Task: estimate the WC result for Ru3ZrSi2 [P-3m1] (remark: doubtful: it includes the strain energy of another functional's geometry).
Answer: ΔE<sub>mix</sub> vs. Pm-3m RuSi and Pm-3m RuZr -39.66 meV atom⁻¹